Simulation summary

## monoclinic CaAcTeI3 (P21/m), (101) facet
r²SCAN+rVV10 results
surface formation energy: 0.21 J/m²

## NaLiHf2Ge2 (P-4m2), (001) surface
DFT (PBE) results
surface formation energy: 0.47 J/m²

## orthorhombic YbAu2 (Imma), (121) facet
r²SCAN+rVV10 results
surface formation energy: 1.06 J/m²

## La2ScRh3 (Immm), (001) surface
r2SCAN meta-GGA results
surface formation energy: 0.58 J/m²

## SrPtCd (Pnma), (100) surface
DFT (PBE) results
surface formation energy: 0.72 J/m²

## orthorhombic LaPd2Si (Pnma), (201) facet
r2SCAN meta-GGA results
surface formation energy: 1.11 J/m²

## cubic TaON (P213), (210) facet
r2SCAN meta-GGA results
remark: perhaps lowered by a distortion
surface formation energy: 0.98 J/m²

## cubic Pt7Ag (Fm-3m), (111) facet
DFT (PBE) results
surface formation energy: 1.39 J/m²

## Cu3Au-type Pd3Pb, (110) facet
r2SCAN meta-GGA results
surface formation energy: 1.28 J/m²

## CdI2 (R-3m), (10-14) surface
r²SCAN+rVV10 results
surface formation energy: 0.24 J/m²

## tetragonal BaLaIr4Sn4 (P4mm), (001) facet
DFT (PBE) results
surface formation energy: 0.84 J/m²

## tetragonal CsIr2AsP (I4mm), (001) facet
DFT (PBE) results
surface formation energy: 0.24 J/m²

## NbRuBi (I4mm), (001) surface
r²SCAN+rVV10 results
surface formation energy: 0.28 J/m²

## antiperovskite La3InC, (211) facet
DFT (PBE) results
surface formation energy: 0.86 J/m²

## HfIrSi (Pnma), (012) surface
r2SCAN meta-GGA results
surface formation energy: 2.43 J/m²

## trigonal CsIrPtGe3 (P3m1), (0001) facet
r²SCAN+rVV10 results
surface formation energy: 0.50 J/m²